First-principles data

[DFT (PBEsol)] magnesium dititanate (MgTi2O5) in C2/c, vanadium dopant on a Ti site, substitution level 1/12: total spin magnetic moment of the cell = 1 Bohr magnetons, largest on-site spin moment = 0.692 Bohr magnetons
[HISS] Ni4ZnAl in C2/m, (100) face, film thickness 15.3 Å: density of states within about 0.2 eV of the Fermi energy = 0.401 states/eV per atom
[HSE06 hybrid DFT] Ta2VMo3 in P4/mmm, (101) face, film thickness 6.0 Å (remark: doubtful: it includes the strain energy of another functional's geometry): surface energy γ = 3.36 J/m^2
[DFT (PBEsol)] Cs6OTe2 in Fm-3m, As substituting for Te, 12.5% As: total spin magnetic moment of the cell = 1 Bohr magnetons, largest on-site spin moment = 0.752 Bohr magnetons
[r2SCAN+SOC] LaPdAgSn2 in P4/nmm, (100) face, film thickness 4.6 Å: density of states within about 0.2 eV of the Fermi energy = 0.691 states/eV per atom
[r2SCAN meta-GGA] MgIrAgIn in F-43m, (110) face, film thickness 9.1 Å: average nearest-neighbor distance = 2.736 angstrom, separation of the film's two opposite outermost atomic planes = 7.351 angstrom, closest atom–atom distance = 2.646 angstrom
[DFT (PBEsol)] BaSrAgSbO6 in I-4 (remark: doubtful): mean high-frequency relative permittivity = 7.850, zero-frequency electronic refractive index (directional average) = 2.802
[DFT-LDA] Zr2AlSi2 in P-1: density of states within about 0.4 eV of the Fermi energy = 0.442 states/eV per atom
[HISS] WTi2O6, thin film exposing the (10-10) face, thickness ≈ 13 Å, indices referred to the ordered cell, Mo substituted for the outermost Ti: largest on-site spin moment = 1.315 Bohr magnetons
[TASK] TaIrSi in Pnma, neutral Ta-on-Ir antisite, simulation box of 24 atoms: density of states within about 0.4 eV of the Fermi energy = 0.341 states/eV per atom
[DFT (PBEsol)] Mn6Co5Ge in Cmmm, (010) face, film thickness 6.0 Å: total magnetic moment per atom = 1.91 Bohr magnetons per atom
[GAM] GaAlPSb in Pm, neutral Sb-on-P antisite (site 3 of 3), simulation box of 24 atoms: calculated E_gap (HOMO-LUMO) = 0.000 eV
[HSE06 hybrid DFT] KEuSiS4 in P21/m, neutral S vacancy (site 1 of 3), simulation box of 28 atoms: density of states within about 0.4 eV of the Fermi energy = 0.196 states/eV per atom, spin polarization ratio near the Fermi energy = 96.03 %, total spin magnetic moment of the cell = 26 Bohr magnetons, largest on-site spin moment = 6.670 Bohr magnetons
[rVV10] HfSnS4 in C2/m, Sb dopant on a Sn site, substitution level 1/6: substitution energy E_sub = 0.53 eV
[r2SCAN+rVV10] CuAu-ordered CuInS2 in P-4m2, Ge substituting for In, 1 in 8: substitution energy E_sub = 1.81 eV
[rVV10] In2Sb2Se3Te3 in P1, nanosheet, 1 layer thick: average nearest-neighbor distance = 2.890 angstrom, thickness excluding van der Waals radii = 7.204 angstrom, lattice parameter a = 4.168 angstrom, lattice parameter b = 7.268 angstrom
[DFT-LDA] WMo3S3Te5 in Pm (remark: doubtful: it includes the strain energy of another functional's geometry): heat of formation = -0.51 eV/atom
[r2SCAN+SOC] BaMg11Zn in C2/m: density of states within about 0.4 eV of the Fermi energy = 0.425 states/eV per atom
[MS2] Y4Si3Ge3 in Cm (remark: doubtful: it includes the strain energy of another functional's geometry): heat of formation = -0.74 eV/atom
[r2SCAN meta-GGA] LaScC in Pmmn, neutral N at an interstitial site, simulation box of 36 atoms: density of states within about 0.4 eV of the Fermi energy = 0.714 states/eV per atom
[DFT-LDA] NiCu2Al2, thin film exposing the (0001) face, thickness ≈ 10 Å, indices referred to the ordered cell, Mn substituted for the outermost Al: work function Φ = 4.62 eV
[HSE06+D3(BJ)] Y2GeCl2 in R-3m, neutral H at an interstitial site, simulation box of 35 atoms: calculated widest DOS gap near the Fermi level EF = 0.348 eV, calculated E_gap (HOMO-LUMO) = 0.000 eV
[r2SCAN meta-GGA] Zr3Co2PdAl3 in P31m, neutral Al vacancy, simulation box of 27 atoms: average outward displacement of the defect's nearest neighbors = -0.020 angstrom, max. displacement of host atoms = 0.343 angstrom
[HSE06 hybrid DFT] RuNi2Cu in R3m, (11-20) surface, 6.4 Å film: calculated band gap Eg = 0.00 eV
[DFT (PBEsol)] Fe6Ga in C2/m: V/N = 11.4 Å^3/atom
[DFT (PBEsol)] La2Pt4NiGa3 in P-4m2, neutral Ni-on-Pt antisite (site 3 of 3), 30-atom cell, chemical potentials of the pure elements: defect formation enthalpy ΔHf = 0.93 eV
[r2SCAN meta-GGA] SrMgAu5 in I-4m2, (100) face, film thickness 3.6 Å: surface energy γ = 1.03 J/m^2
[HSE06 hybrid DFT] Cd2MgS3 in Cc: lattice parameter a = 7.113 angstrom, lattice parameter b = 12.32 angstrom, unit cell dimension c = 7.119 angstrom, density = 3.899 g cm⁻³, average nearest-neighbor distance = 2.482 angstrom, β (conventional cell) = 109.5 degrees
[r2SCAN+rVV10] Al2B2Sb3As in Cm: density of states within about 0.4 eV of the Fermi energy = 0.090 states/eV per atom
[r2SCAN meta-GGA] Pb4Se3Te in P21/m, (100) surface, 10.1 Å film (remark: doubtful: the cells may differ in a second way, such as a distortion that only some of them made, so their differences needn't come from the stated change): calculated band gap Eg = 1.34 eV
[OFR2] germanous oxide (GeO), nanosheet: IP = 5.78 eV
[r2SCAN+D3(BJ)] zinc diphosphide (ZnP2) in Pna21, (100) face, film thickness 9.2 Å: IP = 5.13 eV